First-principles data

Task: estimate the r²SCAN result for rhombohedral CaRu(BO3)2 in R-3, #148.
Answer: conduction-band effective mass parallel to the ab plane 5.0 mₑ and electron effective mass along the c axis 27 mₑ

Q: What does r²SCAN give for orthorhombic Ti3CoAu in Cmcm, #63?
A: The G-modulus is 57.1 GPa, the modulus of elasticity in tension is 150 GPa, the Poisson coefficient is 0.32, the mass per unit volume is 8.55 g/cm³, the modulus of hydrostatic compression is 137 GPa and the elastic anisotropy (universal index) is 0.74.